LaAgAu₂Al₂ (space group P3̄m1)
functional: DFT (r2SCAN)
average QTAIM charge of La: 1.67 e
average QTAIM charge of Ag: -0.40 e
average QTAIM charge of Au: -2.14 e
average QTAIM charge of Al: 1.51 e

Nb6WRh (space group Pm-3)
functional: DFT (r2SCAN)
average QTAIM charge of Nb: 0.53 e
average QTAIM charge of W: -1.36 e
average QTAIM charge of Rh: -1.80 e

Mg₁₄ZnAl (space group Amm2)
functional: DFT (r2SCAN)
average QTAIM charge of Zn: -2.92 e
average QTAIM charge of Al: -3.16 e

Ba2AgBi3 (space group Pmm2)
functional: r²SCAN+rVV10
average QTAIM charge of Ba: 1.30 e
average QTAIM charge of Ag: -0.41 e
average QTAIM charge of Bi: -0.73 e

Li2PuTiF8 (space group I-4)
functional: r²SCAN+U
average QTAIM charge of Li: 0.92 e
average QTAIM charge of Pu: 2.35 e
average QTAIM charge of Ti: 2.24 e
average QTAIM charge of F: -0.80 e

Ca₄O₃F₂ (space group C2/m)
functional: DFT (r2SCAN)
average QTAIM charge of Ca: 1.56 e
average QTAIM charge of O: -1.51 e
average QTAIM charge of F: -0.86 e

ScMgPdAu (space group F4̄3m)
functional: DFT (r2SCAN)
average QTAIM charge of Sc: 1.65 e
average QTAIM charge of Mg: 1.58 e
average QTAIM charge of Pd: -1.42 e
average QTAIM charge of Au: -1.82 e

In₂Te₅(I)
functional: r²SCAN+rVV10
average QTAIM charge of In: 0.81 e
average QTAIM charge of Te: -0.33 e

TlAg₂NiF₈ (space group P2/m)
functional: r²SCAN+U
average QTAIM charge of Tl: 1.91 e
average QTAIM charge of Ag: 1.07 e
average QTAIM charge of Ni: 1.52 e
average QTAIM charge of F: -0.70 e

KBrF (space group I4/mmm)
functional: r²SCAN+rVV10
average QTAIM charge of K: 0.87 e
average QTAIM charge of Br: -0.07 e
average QTAIM charge of F: -0.81 e

Sr2ZnWO6 (space group I4/m)
functional: DFT (r2SCAN)
average QTAIM charge of Sr: 1.64 e
average QTAIM charge of Zn: 1.41 e
average QTAIM charge of W: 3.11 e
average QTAIM charge of O: -1.30 e

TiPdPtCu (space group F4̄3m)
functional: DFT (r2SCAN)
average QTAIM charge of Ti: 1.62 e
average QTAIM charge of Pd: -0.58 e
average QTAIM charge of Pt: -1.18 e
average QTAIM charge of Cu: 0.15 e

Zr2MoB6 (space group P6/mmm)
functional: DFT (r2SCAN)
average QTAIM charge of Zr: 1.66 e
average QTAIM charge of Mo: 0.92 e
average QTAIM charge of B: -0.70 e

Ca₈Fe₅Al₃O₂₀ (space group P1)
functional: r²SCAN+U
average QTAIM charge of Ca: 1.58 e
average QTAIM charge of Fe: 1.78 e
average QTAIM charge of Al: 2.59 e
average QTAIM charge of O: -1.47 e

Hf3Ni2IrGa3 (space group P-62m)
functional: DFT (r2SCAN)
average QTAIM charge of Hf: 1.64 e
average QTAIM charge of Ni: -1.37 e
average QTAIM charge of Ir: -1.63 e
average QTAIM charge of Ga: -0.19 e

Nb(PF₆)F₄ (space group P1̄)
functional: r²SCAN+rVV10
average QTAIM charge of Nb: 3.11 e
average QTAIM charge of P: 3.99 e
average QTAIM charge of F: -0.71 e

TiTa₂Te₆ (space group C2/m)
functional: r²SCAN+rVV10
average QTAIM charge of Ti: 1.47 e
average QTAIM charge of Ta: 1.32 e
average QTAIM charge of Te: -0.68 e

Cu₂SnV₃(PO₄)₆ (space group P1)
functional: r²SCAN+U
average QTAIM charge of Cu: 1.09 e
average QTAIM charge of Sn: 2.76 e
average QTAIM charge of V: 2.26 e
average QTAIM charge of P: 3.91 e
average QTAIM charge of O: -1.47 e

Sc4RhPdGa2 (space group R-3m)
functional: DFT (r2SCAN)
average QTAIM charge of Sc: 1.53 e
average QTAIM charge of Rh: -1.95 e
average QTAIM charge of Pd: -1.72 e
average QTAIM charge of Ga: -1.23 e

C₆H₈Cl₃NO (space group P2₁/c)
functional: r²SCAN+rVV10
average QTAIM charge of C: 0.09 e
average QTAIM charge of H: 0.39 e
average QTAIM charge of O: -1.24 e
average QTAIM charge of N: -1.22 e
average QTAIM charge of Cl: -0.40 e

Rh3PdB2 (space group C2/m)
functional: DFT (r2SCAN)
average QTAIM charge of Rh: -0.14 e
average QTAIM charge of Pd: -0.04 e
average QTAIM charge of B: 0.24 e

ScHfIn6 (space group P4/mmm)
functional: DFT (r2SCAN)
average QTAIM charge of Sc: 1.38 e
average QTAIM charge of Hf: 1.12 e
average QTAIM charge of In: -0.42 e

V₂S₉ (space group C2/c)
functional: r²SCAN+rVV10
average QTAIM charge of V: 1.49 e
average QTAIM charge of S: -0.33 e

ScCuZn₂ (space group Cmcm)
functional: DFT (r2SCAN)
average QTAIM charge of Sc: 1.55 e
average QTAIM charge of Cu: -0.79 e
average QTAIM charge of Zn: -0.38 e

LaY₂Bi₃ (space group P3̄m1)
functional: r²SCAN+rVV10
average QTAIM charge of La: 1.54 e
average QTAIM charge of Y: 1.71 e
average QTAIM charge of Bi: -1.65 e

Ba₅Mg₁₈Si₁₃ (space group P6̄2m)
functional: DFT (r2SCAN)
average QTAIM charge of Ba: 1.18 e
average QTAIM charge of Mg: 1.52 e
average QTAIM charge of Si: -2.56 e

C₆H₁₂Ga₄O₁₈P₆ (space group P1̄)
functional: r²SCAN+rVV10
average QTAIM charge of Ga: 2.09 e
average QTAIM charge of H: 0.06 e
average QTAIM charge of C: -0.69 e
average QTAIM charge of P: 3.69 e
average QTAIM charge of O: -1.51 e

Nb₂Co₃Ru₃ (space group Pmmm)
functional: DFT (r2SCAN)
average QTAIM charge of Nb: 1.25 e
average QTAIM charge of Co: -0.21 e
average QTAIM charge of Ru: -0.62 e

Rb₂LiGaF₆ (space group R3̄m)
functional: DFT (r2SCAN)
average QTAIM charge of Rb: 0.91 e
average QTAIM charge of Li: 0.92 e
average QTAIM charge of Ga: 2.17 e
average QTAIM charge of F: -0.82 e

AlRhSe₃ (space group Pnma)
functional: DFT (r2SCAN)
average QTAIM charge of Al: 2.21 e
average QTAIM charge of Rh: 0.38 e
average QTAIM charge of Se: -0.86 e

Sr₂Pd₄CuSi₃ (space group P4̄m2)
functional: DFT (r2SCAN)
average QTAIM charge of Sr: 1.40 e
average QTAIM charge of Pd: -0.86 e
average QTAIM charge of Cu: 0.02 e
average QTAIM charge of Si: 0.21 e

Ba₂GaSbN (space group P2₁/m)
functional: r²SCAN+rVV10
average QTAIM charge of Ba: 1.28 e
average QTAIM charge of Ga: 0.24 e
average QTAIM charge of Sb: -1.12 e
average QTAIM charge of N: -1.68 e